DFT results

a regular O atom near the interface of amorphous Al2O3 on amorphous InGaZn4O7, 1.9 Å into the amorphous Al2O3 from interface 1, total charge +1, reaction: O-H → H on another O, sought towards the channel's middle
functional: r²SCAN
remark: one path at one site in one model; not checked against measurements
energy barrier from the initial state to the transition state: 1.57 eV

regular In-O bond near the a-HfO2/a-InGaZn4O7 interface, 0.7 Å into the amorphous InGaZn4O7 from interface 2, total charge 0, reaction: among the atoms of In-O + HF, a step that breaks Ga-F, Zn-O, Zn-O, Zn-O, O-Hf, Hf-O, Hf-O and O-H and forms Zn-F, Zn-O, Zn-O, O-Hf, O-Hf, Hf-O, Hf-O and O-H
functional: r²SCAN+rVV10
remark: one path at one site in one model; a more direct path may be much lower; an end point may not be fully relaxed; may include a change elsewhere in the stack; more than one step, with one saddle converged; not checked against measurements
energy barrier from the initial state to the transition state: 1.10 eV
reverse activation energy: 0.92 eV

V_O centre in the near-interface region of the SiO2/4H-SiC(11-20) system, 0.0 Å into the amorphous SiO2 from interface 1, total charge 0, reaction: Si-Si + H2O → Si-OH + H-Si
functional: HISS
remark: one path at one site in one model; an end point may not be fully relaxed; may include a change elsewhere in the stack; the path dips below its start; not checked against measurements
energy barrier from the initial state to the transition state: 1.34 eV
total-energy change from initial to final state: -0.49 eV

near-interface N dangling bond back-bonded to two Si for Si2N2O on Si(001), 0.9 Å into the amorphous Si2N2O from interface 1, total charge 0, reaction: N• + H2 → N-H + H
functional: HSE
remark: one path at one site in one model; the dangling bond's spin starts on another atom; the released atom ends up bonded, not free; an end point may not be fully relaxed; more than one step, with one saddle converged; not checked against measurements
energy barrier from the initial state to the transition state: 0.97 eV

SiO2/Si0.75Ge0.25(110) strained to Si, Si dangling bond (backed by three Si, a centre of the Pb family) near the interface, 0.7 Å into the Si0.75Ge0.25 from interface 2, total charge 0, reaction: Si• + H2 → Si-H + H
functional: LC-ωPBE
remark: one path at one site in one model; the released atom ends up bonded, not free; the same calculation in HSE06 missed its lab check
energy barrier from the initial state to the transition state: 1.08 eV
reverse activation energy: 0.51 eV
total-energy change from initial to final state: 0.58 eV

oxygen vacancy near the a-Al2O3/a-InGa3Zn2O8 interface, 4.9 Å into the amorphous InGa3Zn2O8 from interface 1, total charge +1, reaction: H in the O vacancy → the vacancy + H on a nearby anion
functional: r²SCAN
remark: one path at one site in one model; not checked against measurements
energy barrier from the initial state to the transition state: 0.73 eV
reverse activation energy: 0.73 eV
total-energy change from initial to final state: -0.01 eV

an O vacancy near the interface of amorphous SiO2 on amorphous InGaZnO4, 1.6 Å into the amorphous SiO2 from interface 1, total charge 0, reaction: the O vacancy + H2 → 2 H on its cations
functional: RPBE
remark: one path at one site in one model; the bonds that change differ from those named; may include a change elsewhere in the stack; not checked against measurements
energy barrier from the initial state to the transition state: 2.09 eV
reverse activation energy: 1.71 eV
total-energy change from initial to final state: 0.38 eV

O vacancy near the a-Al2O3/c-In2O3(001) (bixbyite) interface, 0.0 Å into the bixbyite In2O3 from interface 1, total charge +1, reaction: H in the O vacancy → the vacancy + H on a nearby anion
functional: r²SCAN
remark: one path at one site in one model; not checked against measurements
energy barrier from the initial state to the transition state: 1.93 eV

normal O site near the interface of an amorphous Al2O3 film on amorphous InGaZnO4, 2.5 Å into the amorphous InGaZnO4 from interface 2, total charge +1, reaction: O-H → H on another O, sought towards the channel's middle
functional: HISS
remark: one path at one site in one model; not checked against measurements
energy barrier from the initial state to the transition state: 0.21 eV
reverse activation energy: 0.70 eV
total-energy change from initial to final state: -0.49 eV

regular Si-O bond near the a-La2O3/a-SiO2 interface, 2.7 Å into the amorphous SiO2 from interface 1, total charge 0, reaction: Si-O + H2O → Si-OH + H-O
functional: HISS
remark: one path at one site in one model; more than one step, with one saddle converged; not checked against measurements
energy barrier from the initial state to the transition state: 0.04 eV
reverse activation energy: 1.85 eV

a Si dangling bond (backed by two Si and one O) near the interface of Al2O3 on Si(001), 0.6 Å into the Si from interface 1, the upper (001) face of Si against Al2O3, total charge 0, reaction: Si• + H2 → Si-H + H
functional: r²SCAN
remark: one path at one site in one model; the released atom ends up bonded, not free; may include a change elsewhere in the stack; the same calculation in HSE06 missed its lab check
energy barrier from the initial state to the transition state: 0.85 eV

oxygen vacancy near the interface of silicon (001) with Si4O5N2, 1.9 Å into the amorphous Si4O5N2 from interface 1, total charge 0, reaction: among the atoms of Si-Si + H2O, a step that breaks Si-Si and O-H and forms Si-H and Si-H
functional: HISS
remark: one path at one site in one model; a more direct path may be much lower; not checked against measurements
energy barrier from the initial state to the transition state: 1.11 eV
reverse activation energy: 0.86 eV

a regular Hf-O bond near the interface of amorphous HfO2 on amorphous In2O3, 2.0 Å into the amorphous HfO2 from interface 1, total charge 0, reaction: Hf-O + H2O → Hf-OH + H-O
functional: HISS
remark: one path at one site in one model; the bonds that change differ from those named; may include a change elsewhere in the stack; not checked against measurements
energy barrier from the initial state to the transition state: 1.53 eV
reverse activation energy: 1.48 eV
total-energy change from initial to final state: 0.05 eV

vacant O site near the interface of the Hf0.5Zr0.5O2/SiO2 stack on the (001) face of Si, 0.1 Å into the amorphous SiO2 from interface 2, the first interface of SiO2 with Hf0.5Zr0.5O2, total charge +1, reaction: H in the O vacancy → the vacancy + H on a nearby anion
functional: HISS
remark: one path at one site in one model; not checked against measurements
energy barrier from the initial state to the transition state: 2.36 eV

SiO2 on (001)-oriented Si (structure model 2), Si dangling bond (backed by three Si, a centre of the Pb family) near the interface, 1.1 Å into the Si from interface 1, total charge 0, reaction: Si-H → H in one of that atom's back bonds
functional: HISS
remark: one path at one site in one model; the same calculation in HSE06 missed its lab check
energy barrier from the initial state to the transition state: 1.84 eV
reverse activation energy: 0.27 eV
total-energy change from initial to final state: 1.57 eV

threefold-coordinated Ge atom with one dangling bond and three Ge neighbours, near the interface between Al2O3 and Ge(001), 0.7 Å into the Ge from interface 1, the upper (001) face of Ge against Al2O3, total charge +1, reaction: among the atoms of Ge-H + H in a bond of the channel, a step that breaks Ge-Ge, Ge-H, Ge-O and Ge-H and forms Ge-Ge, Ge-O and O-H
functional: HSE
remark: one path at one site in one model; a more direct path may be much lower; an end point may not be fully relaxed; the start is hardly a minimum; more than one step, with one saddle converged; not checked against measurements
energy barrier from the initial state to the transition state: 0.03 eV

oxygen vacancy near the a-HfO2/a-InGaZnO4 interface, 2.4 Å into the amorphous InGaZnO4 from interface 1, total charge +2, reaction: H in the O vacancy + H on a nearby anion → the vacancy + H2
functional: HSE
remark: one path at one site in one model; not checked against measurements
energy barrier from the initial state to the transition state: 1.00 eV
reverse activation energy: 0.57 eV
total-energy change from initial to final state: 0.43 eV

a Si dangling bond (backed by three Si) near the interface of HfSiO4 on Si(001), 0.6 Å into the Si from interface 1, the upper (001) face of Si against HfSiO4, total charge 0, reaction: Si• + HF → Si-F + H
functional: RPBE
remark: one path at one site in one model; the released atom ends up bonded, not free; more than one step, with one saddle converged; not checked against measurements
energy barrier from the initial state to the transition state: 1.21 eV
reverse activation energy: 0.36 eV

Si dangling bond backed by two Si and one Ge near the interface of the HfO2/SiO2 stack on Si0.75Ge0.25(001) strained to Si, 0.4 Å into the Si0.75Ge0.25 from interface 1, the upper (001) face of Si0.75Ge0.25 against SiO2, total charge 0, reaction: among the atoms of Si• + HF, a step that breaks Ge-Si, Hf-F and O-H and forms Si-F and Si-H
functional: HSE
remark: one path at one site in one model; a more direct path may be much lower; not checked against measurements
energy barrier from the initial state to the transition state: 2.98 eV
reverse activation energy: 2.06 eV

regular Ge–Ge pair bond in the near-interface region of GeO2 on Ge(001), 1.1 Å into the Ge from interface 1, total charge 0, reaction: among the atoms of Ge-Ge + NH3, a step that breaks Ge-Ge, Ge-Ge, Ge-N and N-H and forms Ge-H, Ge-N and Ge-H
functional: HSE
remark: one path at one site in one model; a more direct path may be much lower; not checked against measurements
energy barrier from the initial state to the transition state: 3.23 eV
reverse activation energy: 0.51 eV

oxygen vacancy near the a-HfO2/a-Al2O3 interface, 5.5 Å into the amorphous HfO2 from interface 1, total charge +2, reaction: H in the O vacancy + H on a nearby anion → the vacancy + H2
functional: r²SCAN
remark: one path at one site in one model; the reactants have a lower arrangement; not checked against measurements
energy barrier from the initial state to the transition state: 0.17 eV
total-energy change from initial to final state: -0.06 eV

an O vacancy near the interface of orthorhombic Hf0.5Zr0.5O2(100) on amorphous SiO2, 0.6 Å into the amorphous SiO2 from interface 1, total charge 0, reaction: among the atoms of the O vacancy + H2, a step that breaks Zr-H, Hf-H and Si-H and forms Zr-H, Hf-H and Si-H
functional: r²SCAN+rVV10
remark: one path at one site in one model; a more direct path may be much lower; not checked against measurements
energy barrier from the initial state to the transition state: 1.74 eV
reverse activation energy: 1.74 eV

an N dangling bond (backed by three Ga) near the interface of Al2O3 on GaN(0001), 1.1 Å into the GaN from interface 2, the N face, (000-1), of GaN against Al2O3, total charge 0, reaction: among the atoms of N• + H2, a step that breaks N-H and forms N-H
functional: r²SCAN+rVV10
remark: one path at one site in one model; a more direct path may be much lower; not checked against measurements
energy barrier from the initial state to the transition state: 0.54 eV
reverse activation energy: 0.54 eV

V_O centre in the near-interface region of the Al2O3/4H-SiC(0001) system, 0.8 Å into the amorphous Al2O3 from interface 1, the Si face, (0001), of 4H-SiC against Al2O3, total charge +1, reaction: H in the O vacancy → the vacancy + H on a nearby anion
functional: HSE
remark: one path at one site in one model; not checked against measurements
energy barrier from the initial state to the transition state: 2.58 eV